Simulation summary

| formula | space group | system | theory | remark | smaller of the magnetic-ion shares of the valence and conduction band edge states in DMFT, taken as 0 when no gap exists or a wide band sets it [%] |
|---|---|---|---|---|---|
| Sm5Co7BH9 | P4/nmm | double counting: fixed, bands: pbesol, kelvin: 600 | PBEsol+DMFT at 600 K with a fixed double counting | 4f levels left out | 0.00 |
| MnB2 | R-3m | double counting: fixed, bands: r2scan, kelvin: 600 | r2SCAN+DMFT at 600 K with a fixed double counting | - | 0.00 |